* hydroxylated α-cristobalite SiO2(101) with 4.9 single silanols per nm², reaction O-VCl3* + NH3 → O-VCl2(NH2)* + HCl (co-reactant's ligand exchange; following O-H* + VCl4 → O-VCl3* + HCl; the grafted V is bonded to one O and one OH of the surface), cell cross-section 1.63 nm² parallel to the surface: transition-state theory on HSE06-D3(BJ)//r²SCAN+rVV10 with a CCSD(T) cluster correction (remark: r2SCAN+rVV10 missed its lab check on barriers; a lower path may exist) log10 of the reaction rate per free site in s⁻¹ from the gas at 1 Torr and 400 °C -1.5, base-10 logarithm of the rate constant (s⁻¹) at 100 °C, with the adsorbed state as the initial state -10.3, base-10 logarithm of the rate constant (s⁻¹) at 200 °C, with the adsorbed state as the initial state -5.6, base-10 logarithm of the rate constant (s⁻¹) at 300 °C, with the adsorbed state as the initial state -2.5, base-10 logarithm of the rate constant (s⁻¹) at 400 °C, with the adsorbed state as the initial state -0.3